Simulation summary

We ran LDA on YMnC2 (Cmcm) (spins up-down-up-down) (remark: doubtful: it includes the strain energy of another functional's geometry) and found that its ΔE vs. the calculation with initially parallel spins is -9.890 meV per Mn atom.
We ran optB88-vdW+U on rhombohedral AlBaCu2 (R-3m) and found that its calculated bandgap is 0.00 eV.